DFT results

According to r²SCAN+rVV10 with HSE06 band edges, Bi vacancy in Ba2MgBi2 [Cmc21] (site 4a at 0 0.44 0.79) has a number of singly occupied orbitals in the +2 charge state of 1, a number of singly occupied orbitals in the +1 charge state of 0.00 and a number of singly occupied orbitals in the 0 charge state of 1.